First-principles data

Task: estimate the HSE06 result for In₆BiSb₂Te₂Se (C2/m).
Answer: DOS near EF (about ±0.4 eV) 0.304 states/eV per atom

Q: What does r2SCAN+rVV10 give for Co₃NiSi₂ (P4̄m2)?
A: The DOS near EF (about ±0.4 eV) is 0.951 states/eV per atom.

Task: estimate the PBEsol result for Co8AgPd (C2/m).
Answer: DOS near EF (about ±0.4 eV) 1.049 states/eV per atom, spin polarisation of the electronic states near the Fermi level -66.85 %, shear modulus (VRH average) 89.94 GPa, VRH Young's modulus 235.8 GPa, ω_max(Γ) of the simulation cell 295.4 cm-1 and largest on-site spin moment 1.741 μB

Task: estimate the vdW-DF3-opt2 result for PtSi₂ (Pnnm).
Answer: DOS near EF (about ±0.4 eV) 0.342 states/eV per atom

Task: estimate the BEEF-vdW result for TiTa3V2N6 (R32) (on the lattice of TiTa3Nb2N6).
Answer: DOS near EF (about ±0.4 eV) 0.407 states/eV per atom

Q: What does r2SCAN give for Cu₂GeSe₃ (P31m)?
A: The DOS near EF (about ±0.4 eV) is 0.440 states/eV per atom and the energy difference ΔE with respect to the Imm2 phase is 81.59 meV per atom.

Task: estimate the PBEsol result for HfTaSi (P4/nmm).
Answer: DOS near EF (about ±0.4 eV) 0.434 states/eV per atom

Q: What does LDA (VWN) give for TiW4 (P-1)?
A: The DOS near EF (about ±0.4 eV) is 0.640 states/eV per atom.